monoclinic Bi$_{2}$AlTe$_{2}$BrCl$_{4}$ in C2/c by r²SCAN+rVV10 → hole DOS effective mass 1.9 m0, effective DOS N$_{v}$ (T = 300 K) 6.4e+19 cm^-3, valence-band separation E$_{v1}$ − E$_{v2}$ 0.26 eV
monoclinic PtGeSe$_{4}$ in C2/m by r²SCAN+rVV10 → hole DOS effective mass 1.1 m0, effective DOS N$_{v}$ (T = 300 K) 2.8e+19 cm^-3, valence-band separation E$_{v1}$ − E$_{v2}$ 0.45 eV